DFT results

Crystal, Symmetry, Method, Result
In2TeSe2, Cm, r²SCAN+rVV10, net spin moment 0.00 μB/atom
FMoNaO3, "Pc, monoclinic", HSE06 hybrid DFT, calculated band gap 4.47 eV